First-principles data

HfZr3Fe6Al2 (Cm, #8) | r²SCAN | volume per atom 15.5 A^3/atom
CaMgCdP2 (P3m1) | r²SCAN | formation enthalpy -0.94 eV/atom
LiCa2LaSeS3 (Pnma) | r²SCAN | volume per atom 24.3 A^3/atom
Ta12MoO33 (C2), (20-1) surface | r²SCAN (remark: may be polar) | specific surface energy 1.18 J m⁻²
Ti8C2N5 (P41212), (100) surface | r²SCAN | work function Φ 3.09 eV
SrLuCuS3 (Cmcm, #63) | DD-r²SCANH with spin-orbit coupling | bandgap difference (lowest direct − fundamental, DD-r2SCANH) 0.22 eV
(CO2)(SO2F2) (P4_2cm, #101) | r²SCAN+rVV10 | magnetization M 0.00 μB per atom
AlCrTi2Ta2O12 (Cmmm, #65) | HSE06 | formation enthalpy -2.97 eV/atom
NaMg2InTe4 (103) (I-42m, #121) | r²SCAN+rVV10 | specific surface energy 0.49 J m⁻²
rubidium polyphosphate (Cmcm, #63) | HSE06 | computed direct band gap 6.48 eV
Zn5BeGa2Al10O24 (C2, #5) | r²SCAN | bulk modulus 211 GPa
ZrNbS3 (P2_1/m, #11) | r²SCAN | D_calc 4.71 g/cm³ | ΔE vs. competing phases 51 meV per atom | atomisation energy per atom 5.75 eV/atom | D(EF) 0.36 per eV per atom
HgBeTe2 (I-42d, #122), hydrogen interstitial defect | the study of a defect (r²SCAN+rVV10, against HSE06's band edges) | mid-gap defect formation energy in the most favourable chemical-potential limit 2.05 eV
hafnium dinitride (114) (I4/mcm, #140) | r²SCAN | specific surface energy 1.65 J m⁻²
Ba3La4O9 (R3, #146), calcium on the lanthanum site | derived from HSE06, and from the study of a defect (r²SCAN, against HSE06's band edges) | depth of the dopant acceptor level from the nearest band edge 0.73 eV
Pb4ZnBeSi4O14 (P-4, #81) | r²SCAN | D_calc 6.34 g/cm³ | ΔE vs. competing phases 19 meV per atom | atomisation energy per atom 5.47 eV/atom
AlTi2S6 (P-31m), (21-31) surface | vdW-DF3-opt2 | specific surface energy 0.45 J m⁻²
Hf2ZrTi2Os5Ir5Al5 (I-4m2) | r²SCAN | computed bandgap energy 0.57 eV
cubic zirconium tungstate (P2_13, #198) | r²SCAN | bulk modulus 100 GPa; vs lab value: bulk modulus 72.5 GPa (cubic)
LaMg3Sb3 (R-3, #148) | r²SCAN+rVV10 | bulk modulus 43 GPa
La2Y2O5Se (P-3m1, #164) | QSGW with the vertex | QP energy gap at the vertex-corrected QSGW level 4.37 eV | lowest direct QP bandgap (QSGW incl. vertex correction) 4.54 eV
Pb15PdZr4Ti12O48 (Cm) | r²SCANh | formation enthalpy -2.56 eV/atom
CsTaWN4 (10-10) (P6_3, #173) | r²SCAN+rVV10 | specific surface energy 1.52 J m⁻²
Ba2Cu2HfTe5 (C2/m) | r²SCAN | volume per atom 30.6 A^3/atom